First-principles data

Task: estimate the r2SCAN meta-GGA result for Cd4SiS6 (Cc).
Answer: mean electron mass 0.23 electron masses

Task: estimate the r2SCAN meta-GGA result for S₆Se₂V₅ (C2/m, monoclinic).
Answer: mean electron mass 2.60 electron masses

Q: What does r2SCAN meta-GGA give for F₆KRhTl (P312, trigonal)?
A: The mean electron mass is 13.00 electron masses.

Q: What does r2SCAN meta-GGA give for CDyN₂O₂Y (P3m1, trigonal)?
A: The mean electron mass is 0.78 electron masses.

Task: estimate the r2SCAN meta-GGA result for Y3InS6 (Cmc21).
Answer: mean electron mass 1.00 electron masses

Q: What does r2SCAN meta-GGA give for MgNbRuGa (F-43m)?
A: The mean electron mass is 0.40 electron masses.

Q: What does r2SCAN+rVV10 give for Cl₄F₂NpRb₂ (C2/m, monoclinic)?
A: The mean electron mass is 12.00 electron masses.

Task: estimate the r2SCAN meta-GGA result for O₆Rb₂SrTe₂ (R3̄m, rhombohedral).
Answer: mean electron mass 1.90 electron masses

Task: estimate the r2SCAN+rVV10 result for C6H7Br2NO (P21/c).
Answer: mean electron mass 3.20 electron masses

Task: estimate the r2SCAN+rVV10 result for C₄H₁₂Cl₄S₂Zr (Cc, monoclinic).
Answer: mean electron mass 18.00 electron masses

Task: estimate the r2SCAN+rVV10 result for ClI (P2₁/c, monoclinic).
Answer: mean electron mass 0.77 electron masses

Task: estimate the r2SCAN+U+rVV10 result for CdCl₆Ni₂ (P3̄1m, trigonal).
Answer: mean electron mass 49.00 electron masses

Q: What does r2SCAN meta-GGA give for As₂HgO₇Sr (P1̄, triclinic)?
A: The mean electron mass is 0.41 electron masses.

Q: What does r2SCAN meta-GGA give for K₄Na₂Pd(HIO₆)₂·8H₂O (P1̄, triclinic)?
A: The mean electron mass is 0.99 electron masses.

Q: What does r2SCAN+rVV10 give for Ca₂Cl₆InLi (R3, rhombohedral)?
A: The mean electron mass is 1.10 electron masses.

Task: estimate the r2SCAN+rVV10 result for Ag₂Br₈Pt (C2/m, monoclinic).
Answer: mean electron mass 1.50 electron masses

Q: What does r2SCAN+rVV10 give for F₂OSn₂ (C2/m, monoclinic)?
A: The mean electron mass is 1.30 electron masses.

Task: estimate the r2SCAN+U result for LaFeIrO6 (P312).
Answer: mean electron mass 1.10 electron masses

Task: estimate the r2SCAN meta-GGA result for MgScO(BO3) (Pnma).
Answer: mean electron mass 2.50 electron masses

Q: What does r2SCAN meta-GGA give for BaCsO₄V (Pnma, orthorhombic)?
A: The mean electron mass is 9.20 electron masses.

Task: estimate the r2SCAN meta-GGA result for O₆Ra₂TaYb (Fm3̄m, cubic).
Answer: mean electron mass 13.00 electron masses

Q: What does r2SCAN meta-GGA give for CaGeLa₂O₆ (R3̄, rhombohedral)?
A: The mean electron mass is 7.70 electron masses.

Q: What does r2SCAN+U+rVV10 give for CdCl₅CoK (C2/c, monoclinic)?
A: The mean electron mass is 8.30 electron masses.

Task: estimate the r2SCAN+rVV10 result for C17H16O4S2 (C2/c).
Answer: mean electron mass 5.20 electron masses